Computed values

GeP (R3m, No. 160)
functional: v2-sregTM
electronic density of states near the Fermi level (within about 0.2 eV): 0.022 states/eV per atom

La3Zn2Ga (P4/mmm), +1.5% biaxial strain in the (100) plane
functional: BLYP
electronic density of states near the Fermi level (within about 0.2 eV): 1.173 states/eV per atom
E(ε) − E(0): 2.603 meV atom⁻¹
mean in-plane stress σ∥ (positive = tensile): 0.883 GPa

BiScKCsTe4 (P2/m, No. 10)
functional: DFT (r2SCAN)
remark: doubtful
CBM effective mass: 0.26 m0

AlBP2 (P-4m2, No. 115), (001) biaxial strain, ε = -1%
functional: PET-OMAD-S (machine-learned potential)
directionally averaged lattice thermal conductivity κL at 300 K: 98.86 W/(m K)
lattice thermal conductivity κ⊥ (normal to c) at 300 K: 108.1 W/(m K)
c-axis lattice thermal conductivity at 300 K: 80.27 W/(m K)
isotropic average of the lattice thermal conductivity tensor at 300 K in the absence of isotopic disorder: 100.2 W/(m K)

SnZnAg2S4 (Pc, No. 7)
functional: DFT (PBEsol)
V/N: 22.3 A^3/atom

PbGe3Te8 (P422)
functional: DFT (PBEsol)
V/N: 28.1 A^3/atom

CdZn2STeSe (C2)
functional: DFT (r2SCAN)
calculated Eg^dir: 1.355 eV

zincblende CdTe (F-43m, No. 216)
functional: DFT (PBEsol)
calculated VBM–CBM gap: 0.65 eV
expt.: band gap 1.44 eV (β, 300 K)